- C32H32N6O2 (P-1): HSE06 hybrid DFT calculated band gap 3.55 eV
- Zr5ZnIn3 (P63/mcm): r2SCAN meta-GGA E_f -0.39 eV per atom
- Y2Sc3Ni2 (C2/m): r2SCAN meta-GGA mean Bader basin volume V_Bader of Y 21.9 Å³, mean Bader basin volume V_Bader of Sc 17.1 Å³, mean Bader basin volume V_Bader of Ni 30.1 Å³
- CoRuIr3 (C2/m): r2SCAN meta-GGA C46 -20.1 GPa